Computed values

Q: What does DFT-r2SCAN give for La4Ag2Au3 (space group C2/m)?
A: The electronic DOS at the Fermi energy is 0.83 per eV per atom.